Relaxed structures from a DFT study of Zr on In's site in InAl3P4 (P-43m)

They can include metastable forms and reference structures, such as a clean host or a free molecule. Learned potentials proposed many of the starting structures, and made any amorphous part.

A periodic cell (Al18In5P24Zr, charge +1), relaxed in r2SCAN with forces of up to 0.25 eV/Å left:
48
Lattice="-5.5794 -5.5794 5.5794 -5.5794 5.5794 5.5794 -5.5794 0 -11.1589" pbc="T T T"
P -7.031 1.46 -7.028
Al -8.338 -2.762 -5.604
In -5.573 -0.004 -5.578
Al -8.353 2.776 -5.55
P -9.689 -4.105 -4.114
P -7.027 -1.454 -4.123
P -9.699 1.446 -4.12
Al -11.178 -2.761 -2.768
Al -8.361 -0.005 -2.788
Al -2.812 -0.019 -2.816
Al -11.126 2.777 -2.774
Al -5.58 2.783 -2.788
P -7.031 -4.119 -1.458
P -9.693 -1.457 -1.457
P -4.129 -1.455 -1.463
P -12.604 1.458 -1.456
P -7.036 1.454 -1.458
P -9.695 4.127 -1.453
Al -8.367 -2.796 -0.002
In -11.146 -0.004 -0.001
In -5.586 -0.001 -0.008
Al -8.367 2.783 -0.003
P -7.04 -1.453 1.447
P -7.038 4.13 1.443
P -9.705 -4.119 1.451
P -12.605 -1.453 1.455
P -9.7 1.453 1.451
P -4.132 1.459 1.454
Al -5.559 -2.764 2.758
Al -13.922 -0.018 2.808
Al -8.374 -0.006 2.78
Al -2.808 0.03 2.809
Al -11.156 2.782 2.781
Al -5.612 2.778 2.769
P -7.045 -4.108 4.108
P -9.705 -1.457 4.116
P -4.121 -1.451 4.118
P -7.037 1.443 4.116
P -4.119 4.117 4.116
Al -8.384 2.774 5.544
Zr -5.582 -5.567 5.583
Al -8.395 -2.763 5.598
In -11.159 -0.004 5.567
In -5.576 0.008 5.575
P -7.035 -1.445 7.032
P -9.705 1.457 7.023
P -7.045 4.113 7.041
Al -8.35 0.031 8.347

A periodic cell (Al18In5P24Zr, charge -1, atomic moments summing to 1.1 μB), relaxed in r2SCAN with forces of up to 0.11 eV/Å left:
48
Lattice="-5.5794 -5.5794 5.5794 -5.5794 5.5794 5.5794 -5.5794 0 -11.1589" pbc="T T T"
P -7.029 1.451 -7.044
Zr -11.146 -5.569 -5.567
Al -8.367 -2.783 -5.573
In -5.567 0.002 -5.606
Al -8.379 2.788 -5.609
P -9.668 -4.09 -4.094
P -7.021 -1.438 -4.132
P -9.709 1.459 -4.132
Al -11.15 -2.782 -2.797
Al -5.58 -2.779 -2.787
Al -13.946 -0.014 -2.789
Al -8.373 0.007 -2.8
Al -2.786 0.02 -2.799
Al -11.183 2.785 -2.796
P -4.107 -1.461 -1.468
P -9.706 -1.44 -1.451
P -7.034 1.458 -1.464
P -9.692 4.113 -1.468
P -7.03 -4.117 -1.445
P -12.611 1.445 -1.44
Al -8.366 -2.774 -0.001
In -11.165 -0.003 0.016
In -5.566 -0.004 -0.021
Al -8.367 2.792 -0.003
P -9.707 -4.117 1.436
P -7.027 -1.437 1.446
P -4.122 1.445 1.439
P -12.625 -1.464 1.46
P -1.477 -1.475 1.47
P -9.705 1.462 1.461
P -7.041 4.121 1.456
Al -11.158 -2.784 2.781
Al -5.59 -2.792 2.793
Al -13.942 0.014 2.793
Al -8.367 0.003 2.792
Al -2.793 -0.014 2.783
Al -5.565 2.785 2.782
P -7.047 -4.116 4.103
P -4.126 -1.453 4.128
P -9.712 -1.445 4.125
P -7.036 1.459 4.123
Al -8.36 -2.795 5.56
In -11.161 0 5.59
In -5.582 -0.003 5.571
Al -8.37 2.785 5.598
P -7.03 -1.452 7.024
P -9.707 1.443 7.043
P -9.692 -1.47 9.676

A periodic cell (Al18In5P24Zr, charge -3), relaxed in r2SCAN with forces of up to 0.17 eV/Å left:
48
Lattice="-5.5794 -5.5794 5.5794 -5.5794 5.5794 5.5794 -5.5794 0 -11.1589" pbc="T T T"
P -7.045 1.5 -7.019
Al -8.345 -2.797 -5.615
In -11.137 -0.032 -5.597
In -5.584 0.028 -5.604
Al -8.396 2.879 -5.6
P -9.654 -4.137 -4.156
P -9.677 1.454 -4.153
P -7.026 -1.443 -4.14
Al -11.155 -2.842 -2.854
Al -5.581 -2.78 -2.798
Al -13.944 -0.039 -2.791
Al -8.362 0.006 -2.809
Al -2.78 0.014 -2.808
Al -11.112 2.731 -2.784
P -7.033 -4.101 -1.452
P -9.701 -1.461 -1.486
P -4.115 -1.45 -1.462
P -12.593 1.412 -1.453
P -7.037 1.469 -1.453
P -9.698 4.126 -1.466
Al -8.365 -2.764 -0.012
In -11.133 -0.022 0
In -5.562 0.024 0.006
Al -8.37 2.792 0.002
Zr -0.232 -0.053 0.229
P -9.713 -4.099 1.444
P -7.025 -1.446 1.445
P -7.053 4.143 1.441
P -12.603 -1.442 1.475
P -9.702 1.463 1.464
P -4.151 1.505 1.467
Al -2.749 0.088 2.741
Al -11.149 -2.772 2.791
Al -5.545 -2.804 2.766
Al -13.937 0.012 2.773
Al -8.346 0.011 2.786
Al -5.57 2.884 2.824
P -7.012 -4.138 4.072
P -9.674 -1.458 4.122
P -4.086 -1.443 4.083
P -7.008 1.457 4.108
In -11.159 -0.011 5.55
Al -8.382 2.731 5.534
Al -8.315 -2.839 5.574
P -7.022 -1.464 7.019
P -9.705 1.411 7.017
P -7.18 3.947 7.175
P -9.765 -1.316 9.765

A periodic cell (Al18In5P24Zr, charge -3, atomic moments summing to 1.1 μB), relaxed in r2SCAN:
48
Lattice="-5.5794 -5.5794 5.5794 -5.5794 5.5794 5.5794 -5.5794 0 -11.1589" pbc="T T T"
P -7.074 -1.468 -9.663
P -9.715 -1.455 -7.02
P -7.027 1.443 -7.045
Al -8.406 -2.826 -5.57
In -5.557 -0.003 -5.59
Al -8.375 2.769 -5.613
P -9.698 -4.136 -4.116
P -7.033 -1.448 -4.146
P -9.699 1.463 -4.114
Al -11.15 -2.82 -2.825
Al -5.57 -2.743 -2.799
Al -13.958 0.013 -2.778
Al -8.355 -0.002 -2.792
Al -2.792 0.017 -2.801
Al -11.186 2.764 -2.788
P -7.021 -4.092 -1.455
P -4.094 -1.465 -1.458
P -9.711 -1.446 -1.469
P -7.026 1.478 -1.467
P -9.699 4.117 -1.477
P -12.624 1.444 -1.438
Al -8.359 -2.732 -0.009
In -11.149 -0.009 0.011
In -5.572 -0.012 -0.032
Al -8.361 2.827 -0.007
P -9.7 -4.093 1.436
P -12.633 -1.454 1.449
P -4.122 1.448 1.439
P -9.696 1.474 1.45
P -7.011 -1.442 1.454
P -7.034 4.126 1.467
Al -5.587 -2.818 2.828
Al -11.156 -2.743 2.774
Al -13.94 0.023 2.792
Al -8.366 -0.007 2.779
Al -2.798 0.018 2.791
Al -5.551 2.778 2.793
P -7.052 -4.123 4.108
P -9.697 -1.448 4.126
P -7.046 1.466 4.121
Al -8.339 -2.809 5.567
In -11.169 -0.007 5.572
In -5.581 0.027 5.577
Al -8.366 2.767 5.614
Zr -5.596 5.54 5.577
P -7.027 -1.447 7.025
P -9.719 1.442 7.051
P -9.672 -1.469 9.672

A periodic cell (Al18In5P24Zr, charge -2, atomic moments summing to 1.2 μB), relaxed in r2SCAN with forces of up to 0.19 eV/Å left:
48
Lattice="-5.5794 -5.5794 5.5794 -5.5794 5.5794 5.5794 -5.5794 0 -11.1589" pbc="T T T"
P -7.012 1.449 -7.056
Al -8.377 -2.785 -5.574
In -11.152 0.017 -5.583
In -5.555 0.003 -5.605
Al -8.367 2.775 -5.614
Zr -11.159 5.551 -5.54
P -9.667 -4.089 -4.1
P -7.017 -1.431 -4.141
P -9.694 1.465 -4.121
Al -11.144 -2.781 -2.81
Al -5.58 -2.761 -2.792
Al -8.368 -0.001 -2.798
Al -2.79 0.025 -2.799
Al -11.189 2.762 -2.792
P -4.105 -1.459 -1.463
P -7.039 1.467 -1.463
P -9.701 4.11 -1.488
P -7.018 -4.107 -1.443
P -9.709 -1.436 -1.445
P -12.623 1.44 -1.428
Al -8.36 -2.758 -0.004
In -11.167 -0.007 0.023
In -5.573 -0.004 -0.02
Al -8.373 2.809 -0.008
P -9.707 -4.099 1.435
P -4.129 1.448 1.439
P -12.633 -1.466 1.459
P -1.516 -1.495 1.501
P -7.018 -1.443 1.452
P -9.706 1.472 1.456
P -7.043 4.122 1.459
Al -11.16 -2.771 2.782
Al -5.585 -2.812 2.803
Al -13.936 0.016 2.791
Al -8.371 -0.002 2.78
Al -2.802 0.009 2.786
Al -5.564 2.787 2.784
P -7.044 -4.131 4.114
P -4.137 -1.453 4.13
P -9.705 -1.448 4.122
P -7.039 1.451 4.11
Al -8.354 -2.804 5.564
In -11.158 -0.007 5.585
Al -8.372 2.769 5.584
P -7.025 -1.447 7.015
P -9.708 1.443 7.037
Al -8.367 0 8.364
P -9.671 -1.467 9.672

A periodic cell (Al18In5P24Zr, atomic moments summing to 0.6 μB), relaxed in r2SCAN with forces of up to 0.22 eV/Å left:
48
Lattice="-5.5794 -5.5794 5.5794 -5.5794 5.5794 5.5794 -5.5794 0 -11.1589" pbc="T T T"
P -7.011 1.444 -7.043
P -9.69 4.079 -7.041
Al -8.34 -2.756 -5.588
In -5.552 0.002 -5.587
Al -8.348 2.762 -5.58
P -9.679 -4.076 -4.122
P -7.011 -1.435 -4.126
P -9.694 1.443 -4.122
Al -11.157 -2.765 -2.78
Al -8.359 0.001 -2.788
Al -2.789 0 -2.791
Al -11.151 2.768 -2.781
Al -5.582 2.792 -2.792
P -7.039 -4.116 -1.463
P -4.118 -1.462 -1.46
P -7.03 1.458 -1.454
P -9.693 4.12 -1.466
P -9.695 -1.443 -1.449
P -12.616 1.451 -1.449
Al -8.366 -2.785 -0.003
In -11.161 -0.003 0.002
In -5.572 -0.002 -0.012
Al -8.368 2.79 -0.002
P -7.038 -1.44 1.442
P -9.707 1.457 1.449
P -4.121 1.452 1.444
P -9.696 -4.115 1.456
P -12.616 -1.459 1.453
P -7.04 4.124 1.456
Al -5.58 -2.768 2.773
Al -13.946 0 2.782
Al -8.374 0.002 2.782
Al -2.785 0.006 2.786
Al -11.155 2.793 2.783
Al -5.586 2.772 2.775
P -7.059 -4.077 4.116
P -9.721 -1.437 4.115
P -4.116 -1.446 4.114
P -7.038 1.443 4.118
Zr -5.583 -5.573 5.581
Al -8.396 -2.755 5.582
In -11.177 0.002 5.575
In -5.575 0.001 5.576
Al -8.387 2.759 5.575
P -7.04 -1.441 7.038
P -9.725 1.443 7.039
P -7.052 4.076 7.041
Al -8.374 0.006 8.37

A periodic cell (Al36In11P48Zr, charge +1), relaxed in r2SCAN:
96
Lattice="5.5794 11.1589 5.5794 5.5794 5.5794 -11.1589 -5.5794 11.1589 -5.5794" pbc="T T T"
Al 0.026 13.934 -13.926
P 1.456 15.29 -12.602
In 0.003 11.174 -11.155
Al 2.795 13.95 -11.151
Al 2.788 19.526 -11.154
Al 2.774 8.392 -11.132
In -0.001 16.75 -11.149
P 4.127 9.719 -9.706
P 1.46 12.622 -9.697
P -1.455 15.286 -9.705
P 4.125 15.29 -9.703
P 1.459 18.198 -9.698
P 4.127 20.864 -9.707
Al -0.007 8.381 -8.362
Al 5.556 8.393 -8.351
Al -2.769 11.189 -8.393
Al 2.787 11.164 -8.363
Al 5.574 13.949 -8.373
Al 0.007 13.96 -8.372
Al 2.787 16.737 -8.367
Al 5.575 19.526 -8.369
Al 2.79 22.312 -8.373
Al 2.765 5.609 -8.348
P 4.118 7.045 -7.031
P 1.454 9.706 -7.034
P 7.036 9.702 -7.033
P -1.452 12.625 -7.041
P 4.118 12.624 -7.039
P 1.455 15.287 -7.029
P 7.023 15.29 -7.034
P 4.113 18.204 -7.039
P 1.452 20.868 -7.036
P 7.034 20.858 -7.033
P 4.119 23.778 -7.044
Al 2.796 2.802 -5.586
In 0.004 5.594 -5.576
Al -2.768 8.356 -5.553
Al 2.787 8.38 -5.572
Zr -5.576 11.15 -5.575
In 0.011 11.171 -5.581
In 5.574 11.168 -5.584
Al 8.347 13.935 -5.604
Al -2.771 13.973 -5.602
Al 2.789 13.952 -5.578
In -0.004 16.748 -5.586
In 5.566 16.751 -5.581
Al 2.781 19.533 -5.582
P 1.461 7.043 -4.119
P -1.443 9.711 -4.125
P 4.13 9.708 -4.125
P -4.126 12.621 -4.126
P 1.461 12.619 -4.12
P 7.04 12.619 -4.123
P -1.453 15.282 -4.124
P 4.123 15.289 -4.128
P 9.698 15.285 -4.117
P 1.456 18.198 -4.118
P 7.025 18.204 -4.12
P 4.118 20.868 -4.129
Al 0.026 2.812 -2.805
Al -2.783 5.573 -2.783
Al 2.795 5.584 -2.793
Al 0.007 8.371 -2.785
Al 5.581 8.372 -2.791
Al -2.77 11.14 -2.77
Al 2.792 11.157 -2.793
Al 0.005 13.947 -2.791
Al 5.575 13.953 -2.798
Al 2.786 16.733 -2.789
Al -0.026 19.514 -2.812
P 1.455 4.138 -1.454
P -1.463 7.046 -1.462
P 4.12 7.045 -1.462
P 1.457 9.71 -1.455
P -1.461 12.624 -1.46
P 4.119 12.624 -1.466
P 1.453 15.285 -1.453
P 7.029 15.288 -1.462
P -1.463 18.192 -1.463
P 4.115 18.199 -1.459
P 1.461 20.864 -1.46
In -0.001 5.601 -0.002
Al 2.785 8.369 -0.006
In -0.001 11.16 -0.001
In 5.578 11.171 -0.014
Al 2.789 13.946 -0.004
In -0.001 16.739 -0.001
P 4.125 9.711 1.442
P 7.038 12.625 1.445
P 1.46 7.041 1.46
P 1.46 12.62 1.46
P 4.125 15.279 1.454
P 1.461 18.19 1.462
Al 2.782 5.572 2.782
Al 2.773 11.139 2.773
P 4.129 12.616 4.13

A periodic cell (Al36In11P48Zr, charge -1, atomic moments summing to 1 μB), relaxed in r2SCAN:
96
Lattice="5.5794 11.1589 5.5794 5.5794 5.5794 -11.1589 -5.5794 11.1589 -5.5794" pbc="T T T"
P 1.479 18.225 -15.257
P 1.45 15.277 -12.618
P 4.114 23.774 -12.622
Al 2.784 13.947 -11.163
In -0.006 16.741 -11.171
Al 2.788 19.53 -11.157
P 4.12 9.701 -9.701
P 1.459 12.611 -9.705
P -1.454 15.281 -9.709
P 4.129 15.276 -9.707
P 1.456 18.191 -9.701
P 4.128 20.864 -9.706
Al 5.585 8.368 -8.358
Al 2.786 11.149 -8.37
Al -0.004 13.938 -8.376
Al 5.584 13.944 -8.362
Al 2.792 16.728 -8.373
Al 8.365 16.732 -8.371
Al 5.582 19.527 -8.37
Al 2.789 22.311 -8.364
Al 8.364 22.309 -8.372
Al 5.559 25.098 -8.376
P 4.108 7.035 -7.043
P 1.45 9.701 -7.032
P 7.028 9.715 -7.02
P -1.465 12.615 -7.05
P 4.114 12.614 -7.038
P 1.451 15.276 -7.042
P 7.038 15.271 -7.026
P 4.122 18.191 -7.043
P 1.45 20.859 -7.031
P 7.025 20.871 -7.035
P 4.112 23.769 -7.03
Al 2.782 8.358 -5.581
In -0.013 11.162 -5.585
In 5.573 11.169 -5.567
Al -2.78 13.947 -5.572
Al 2.787 13.948 -5.58
Al 8.379 13.939 -5.554
In 0.012 16.749 -5.585
In 5.59 16.741 -5.578
Al 2.798 19.527 -5.581
Al 8.354 19.529 -5.582
In 5.572 22.318 -5.582
Al 2.784 25.095 -5.572
P 1.452 7.032 -4.119
P -1.458 9.698 -4.129
P 4.117 9.697 -4.128
P 1.456 12.611 -4.123
P 7.025 12.61 -4.106
P -1.441 15.295 -4.131
P 4.127 15.28 -4.128
P 9.72 15.274 -4.134
P 1.471 18.19 -4.132
P 7.044 18.187 -4.113
P 4.137 20.857 -4.13
Al 2.788 5.57 -2.793
Al -0.005 8.368 -2.794
Al 5.578 8.368 -2.792
Al 2.785 11.149 -2.788
Al -2.792 11.16 -2.791
Al 5.576 13.948 -2.78
Al 0.001 13.95 -2.79
Al -2.787 16.732 -2.787
Al 2.793 16.732 -2.789
Al 8.378 16.701 -2.797
Al 0.023 19.518 -2.779
Al 5.584 19.516 -2.794
Al 2.782 22.281 -2.781
P 1.458 4.121 -1.46
P -1.463 7.036 -1.462
P 4.12 7.035 -1.465
P -1.457 12.619 -1.456
P 4.114 12.612 -1.457
P 1.453 15.284 -1.451
P 4.128 18.189 -1.466
P 1.452 9.696 -1.45
P 7.029 15.277 -1.441
P 1.446 20.851 -1.44
Zr -0.014 0.065 -0.016
In -0.004 5.572 -0.004
Al 2.796 8.365 0.005
In -0.001 11.163 -0.001
In 5.579 11.162 0.011
Al 2.788 13.947 0.004
In 5.576 16.738 -0.006
In 0 16.756 0.001
Al 2.782 19.519 -0.018
P 4.122 15.292 1.447
P 1.455 7.03 1.456
P 4.132 9.693 1.459
P 1.451 12.611 1.453
P 7.044 12.607 1.465
P 1.463 18.194 1.464
Al 5.575 13.95 2.775
P 4.082 12.656 4.083

A periodic cell (Al36In11P48Zr, atomic moments summing to 0.6 μB), relaxed in r2SCAN:
96
Lattice="5.5794 11.1589 5.5794 5.5794 5.5794 -11.1589 -5.5794 11.1589 -5.5794" pbc="T T T"
P 1.451 15.287 -12.618
P 4.115 23.774 -12.62
Al 2.768 8.389 -11.152
In -0.007 11.173 -11.157
Al 2.787 13.951 -11.162
In -0.003 16.745 -11.163
Al 2.788 19.524 -11.16
P 4.122 9.711 -9.704
P 1.458 12.62 -9.701
P -1.454 15.283 -9.709
P 4.125 15.283 -9.709
P 1.458 18.193 -9.7
P 7.037 18.193 -9.694
P 4.125 20.86 -9.708
Al -0.002 8.368 -8.365
Al 5.577 8.375 -8.369
Al -2.786 11.158 -8.369
Al 2.786 11.157 -8.37
Al 5.577 13.947 -8.37
Al 0.003 13.953 -8.371
Al 2.791 16.732 -8.37
Al 8.367 16.732 -8.363
Al 5.576 19.526 -8.367
Al 2.786 22.305 -8.368
Al 8.367 22.311 -8.365
Al 5.577 25.103 -8.367
P 4.118 7.038 -7.045
P 1.452 9.704 -7.034
P 7.033 9.703 -7.035
P -1.457 12.624 -7.044
P 4.115 12.618 -7.041
P 1.455 15.285 -7.032
P 7.028 15.279 -7.031
P 4.116 18.197 -7.036
P 9.685 18.217 -7.025
P 1.452 20.859 -7.029
P 7.019 20.871 -7.033
P 4.114 23.773 -7.042
In 0.008 5.573 -5.579
Al -2.764 8.344 -5.576
Al 2.786 8.367 -5.581
In -0.003 11.166 -5.582
In 5.567 11.155 -5.584
Al 2.789 13.947 -5.579
Al 8.344 13.923 -5.575
Al -2.768 13.971 -5.58
In 5.579 16.744 -5.578
In 0.008 16.754 -5.58
Al 2.789 19.529 -5.573
P 1.459 7.035 -4.123
P -1.448 9.702 -4.124
P 4.121 9.697 -4.127
P -4.108 12.64 -4.132
P 1.46 12.613 -4.122
P 7.02 12.594 -4.117
P -1.437 15.295 -4.125
P 4.126 15.28 -4.128
P 9.683 15.261 -4.134
P 1.466 18.195 -4.114
P 7.033 18.198 -4.116
P 4.126 20.866 -4.123
Al 0.003 2.793 -2.788
Al 2.791 5.577 -2.791
Al 0.005 8.369 -2.789
Al 5.58 8.368 -2.791
Al -2.788 11.156 -2.793
Al 2.788 11.15 -2.79
Al 0.005 13.948 -2.79
Al 5.575 13.943 -2.791
Al -2.788 16.732 -2.792
Al 2.793 16.727 -2.786
Al 8.364 16.734 -2.788
Al 0.002 19.524 -2.787
P 1.457 4.13 -1.455
P -1.462 7.041 -1.463
P 4.12 7.04 -1.461
P -1.459 12.618 -1.464
P 4.116 12.614 -1.459
P 7.032 15.276 -1.458
P 4.134 18.178 -1.461
P 1.456 9.703 -1.449
P 1.455 15.28 -1.448
P 1.483 20.837 -1.443
In -0.001 5.588 -0.002
Al 2.793 8.369 0.005
In -0.001 11.165 -0.001
In 5.578 11.164 0.001
Al 2.789 13.943 0.006
Al 8.368 13.947 -0.001
In -0.001 16.744 0
Zr 0.003 22.313 -0.003
P 1.459 7.036 1.46
P 4.129 9.706 1.46
P 7.037 12.615 1.461
P 4.125 15.28 1.458
P 1.462 18.192 1.463

A periodic cell (Al18In5P24Zr, charge +1), relaxed in HSE06:
48
Lattice="-5.5794 -5.5794 5.5794 -5.5794 5.5794 5.5794 -5.5794 0 -11.1589" pbc="T T T"
P -7.033 1.459 -7.027
Al -8.344 -2.767 -5.605
In -5.575 -0.001 -5.575
Al -8.356 2.781 -5.553
P -9.702 -4.117 -4.126
P -7.031 -1.457 -4.125
P -9.7 1.446 -4.125
Al -11.179 -2.767 -2.771
Al -8.363 -0.005 -2.79
Al -2.807 -0.019 -2.81
Al -11.126 2.781 -2.779
Al -5.58 2.782 -2.787
P -7.033 -4.122 -1.461
P -9.695 -1.459 -1.458
P -4.132 -1.453 -1.46
P -12.603 1.459 -1.46
P -7.035 1.451 -1.457
P -9.699 4.13 -1.45
Al -8.367 -2.798 -0.002
In -11.146 -0.002 -0.005
In -5.586 -0.001 -0.005
Al -8.367 2.783 -0.003
P -7.038 -1.457 1.45
P -9.7 1.451 1.45
P -7.035 4.132 1.442
P -9.703 -4.122 1.454
P -12.602 -1.451 1.452
P -4.133 1.46 1.455
Al -5.558 -2.768 2.764
Al -13.928 -0.019 2.803
Al -8.372 -0.005 2.782
Al -2.803 0.028 2.803
Al -11.156 2.782 2.78
Al -5.61 2.783 2.773
P -7.032 -4.119 4.121
P -9.702 -1.459 4.117
P -4.121 -1.447 4.119
P -7.035 1.446 4.118
P -4.134 4.132 4.131
Al -8.381 2.779 5.546
Zr -5.582 -5.564 5.583
Al -8.39 -2.768 5.599
In -11.157 -0.002 5.564
In -5.577 0.007 5.575
P -7.035 -1.444 7.033
P -9.704 1.457 7.022
P -7.03 4.126 7.027
Al -8.354 0.029 8.351

A periodic cell (Al18In5P24Zr, charge -1, net moment 2 μB), relaxed in HSE06:
48
Lattice="-5.5794 -5.5794 5.5794 -5.5794 5.5794 5.5794 -5.5794 0 -11.1589" pbc="T T T"
P -7.046 -1.469 -9.688
P -7.027 1.445 -7.055
Zr -11.151 -5.568 -5.575
Al -8.365 -2.785 -5.565
In -5.566 0.006 -5.606
Al -8.369 2.781 -5.609
P -9.678 -4.101 -4.103
P -7.014 -1.434 -4.131
P -9.704 1.461 -4.128
Al -11.139 -2.783 -2.793
Al -5.576 -2.783 -2.791
Al -8.371 0.008 -2.8
Al -2.786 0.019 -2.793
Al -11.184 2.78 -2.791
P -4.11 -1.464 -1.465
P -7.035 1.457 -1.461
P -9.697 4.119 -1.471
P -7.019 -4.12 -1.441
P -9.704 -1.431 -1.442
P -12.626 1.442 -1.447
Al -8.369 -2.781 -0.004
In -11.172 0.003 0.014
In -5.564 0 -0.021
Al -8.372 2.794 -0.006
P -9.708 -4.119 1.442
P -7.031 -1.437 1.437
P -4.12 1.446 1.442
P -12.628 -1.46 1.458
P -9.702 1.457 1.457
P -7.044 4.117 1.457
Al -11.165 -2.785 2.779
Al -5.596 -2.789 2.789
Al -13.944 0.022 2.793
Al -8.363 0.006 2.791
Al -2.797 -0.023 2.785
Al -5.558 2.79 2.785
P -7.054 -4.105 4.106
P -4.132 -1.463 4.133
P -9.718 -1.441 4.116
P -7.031 1.461 4.122
Al -8.371 -2.787 5.56
In -11.16 -0.002 5.597
In -5.577 0.001 5.575
Al -8.361 2.788 5.601
P -7.023 -1.46 7.02
P -9.708 1.451 7.041
Al -8.369 -0.022 8.36
P -9.687 -1.47 9.686

A periodic cell (Al18In5P24Zr, net moment 1 μB), relaxed in HSE06:
48
Lattice="-5.5794 -5.5794 5.5794 -5.5794 5.5794 5.5794 -5.5794 0 -11.1589" pbc="T T T"
P -7.014 1.442 -7.046
P -9.698 4.085 -7.035
Al -8.344 -2.762 -5.588
In -5.553 0.004 -5.588
Al -8.349 2.767 -5.586
P -9.688 -4.082 -4.13
P -7.015 -1.435 -4.13
P -9.695 1.447 -4.128
Al -11.157 -2.769 -2.785
Al -5.579 -2.785 -2.797
Al -8.361 0.003 -2.792
Al -2.788 0.004 -2.787
Al -11.15 2.774 -2.786
P -7.042 -4.117 -1.466
P -4.12 -1.461 -1.46
P -9.699 -1.441 -1.452
P -12.612 1.451 -1.452
P -7.031 1.46 -1.458
P -9.693 4.123 -1.467
Al -8.367 -2.783 -0.005
In -11.158 0.001 0.003
In -5.574 0 -0.015
Al -8.368 2.791 -0.003
P -7.036 -1.44 1.441
P -4.124 1.452 1.443
P -9.693 -4.116 1.455
P -12.614 -1.458 1.451
P -9.705 1.46 1.452
P -7.042 4.125 1.457
Al -11.159 -2.787 2.786
Al -5.581 -2.768 2.777
Al -13.949 0.003 2.776
Al -8.373 0.003 2.783
Al -2.782 0.003 2.777
Al -5.587 2.775 2.777
P -7.052 -4.082 4.122
P -9.721 -1.437 4.119
P -4.116 -1.443 4.114
P -7.041 1.449 4.12
Zr -5.58 -5.569 5.576
Al -8.393 -2.76 5.58
In -11.18 0.004 5.575
In -5.578 0.002 5.574
Al -8.387 2.766 5.581
P -7.04 -1.441 7.037
P -9.725 1.442 7.04
P -7.039 4.086 7.029
Al -8.376 0.003 8.374

A periodic cell (Al18In5P24Zr, charge -3), relaxed in HSE06 with forces of up to 0.13 eV/Å left:
48
Lattice="-5.5794 -5.5794 5.5794 -5.5794 5.5794 5.5794 -5.5794 0 -11.1589" pbc="T T T"
P -9.65 -1.422 -7.086
P -7.054 1.512 -7.015
Al -8.366 -2.801 -5.619
In -11.14 -0.047 -5.596
In -5.583 0.034 -5.604
Al -8.421 2.893 -5.604
P -9.675 -4.155 -4.181
P -7.03 -1.447 -4.152
P -9.674 1.442 -4.161
Al -11.16 -2.857 -2.865
Al -5.592 -2.782 -2.797
Al -13.95 -0.03 -2.776
Al -8.368 -0.003 -2.809
Al -2.764 0.012 -2.785
Al -11.102 2.739 -2.798
P -7.05 -4.109 -1.455
P -9.715 -1.469 -1.486
P -4.122 -1.455 -1.462
P -12.588 1.428 -1.456
P -7.034 1.467 -1.463
P -9.697 4.124 -1.458
Al -8.366 -2.76 -0.006
In -11.137 -0.018 0
In -5.559 0.029 0.005
Al -8.363 2.791 0.004
Zr -0.236 -0.061 0.231
P -7.011 -1.449 1.449
P -7.045 4.143 1.447
P -9.703 -4.107 1.453
P -12.608 -1.446 1.467
P -9.702 1.464 1.465
P -4.154 1.52 1.472
Al -2.732 0.102 2.72
Al -11.145 -2.768 2.787
Al -5.534 -2.803 2.783
Al -13.958 0.008 2.755
Al -8.348 0.002 2.786
Al -5.569 2.894 2.846
P -6.977 -4.155 4.085
P -9.672 -1.465 4.134
P -7.006 1.445 4.106
Al -8.372 2.734 5.529
Al -8.299 -2.858 5.572
In -11.159 -0.003 5.553
P -7.036 -1.468 7.03
P -9.698 1.419 7.02
P -7.168 3.955 7.161
P -9.779 -1.289 9.776

A periodic cell (Al18In5P24Zr, charge -3), relaxed in HSE06:
48
Lattice="-5.5794 -5.5794 5.5794 -5.5794 5.5794 5.5794 -5.5794 0 -11.1589" pbc="T T T"
P -7.04 1.49 -7.023
Al -8.364 -2.796 -5.61
In -5.576 0.026 -5.596
Al -8.402 2.853 -5.602
P -9.672 -4.12 -4.148
P -7.023 -1.442 -4.148
P -9.682 1.448 -4.143
Al -11.156 -2.835 -2.844
Al -5.584 -2.774 -2.796
Al -13.949 -0.021 -2.782
Al -8.36 0 -2.801
Al -2.773 0.017 -2.79
Al -11.126 2.734 -2.78
P -7.04 -4.106 -1.457
P -9.708 -1.452 -1.475
P -4.114 -1.452 -1.457
P -7.028 1.469 -1.459
P -9.704 4.128 -1.468
P -12.597 1.417 -1.441
Al -8.363 -2.755 -0.01
In -11.142 -0.022 0.012
In -5.564 0.018 0
Al -8.372 2.795 -0.003
Zr -0.185 -0.047 0.185
P -9.701 -4.101 1.444
P -7.01 -1.448 1.445
P -7.051 4.134 1.448
P -12.614 -1.453 1.468
P -9.703 1.463 1.459
P -4.145 1.498 1.458
Al -2.729 0.084 2.718
Al -11.144 -2.767 2.789
Al -5.545 -2.802 2.787
Al -13.954 0.014 2.765
Al -8.352 0.001 2.78
Al -5.57 2.86 2.825
P -7.014 -4.122 4.089
P -9.683 -1.449 4.126
P -4.079 -1.425 4.08
P -7.02 1.449 4.11
Al -8.32 -2.833 5.571
In -11.173 -0.012 5.554
In -5.559 -0.026 5.56
Al -8.387 2.73 5.55
P -7.025 -1.456 7.021
P -9.717 1.409 7.022
P -7.146 3.959 7.139
P -9.745 -1.348 9.745
